Calculated properties

| Compound | Space group | System | Method | Remark | Mean phonon-defect scattering rate at 2 THz (mass perturbation only) [ns⁻¹] | Mean phonon-defect scattering rate at 3 THz (mass perturbation only) [ns⁻¹] | Mean phonon-defect scattering rate at 4 THz (mass perturbation only) [ns⁻¹] | Mean phonon-defect scattering rate at 6 THz (mass perturbation only) [ns⁻¹] | Mean phonon-defect scattering rate at 8 THz (mass perturbation only) [ns⁻¹] | Mean phonon-defect scattering rate at 12 THz (mass perturbation only) [ns⁻¹] |
|---|---|---|---|---|---|---|---|---|---|---|
| 4H-silicon carbide | P6_3mc, No. 186 | In dopant on a C site, 4H, C(h) site, charge state +2, 3 unpaired electrons, free-carrier scattering neglected, defect concentration 1×10²⁰ cm⁻³ | HSE06 (partly with r2SCAN force constants) + T-matrix and Boltzmann transport | the same calculation in r2SCAN missed its lab check on dopants that give free carriers; leaves out scattering by the defect's spin or reorientation; from a small supercell, whose images affect the defect strongly | 1.2 | 9.6 | 66 | 320 | 81 | 74 |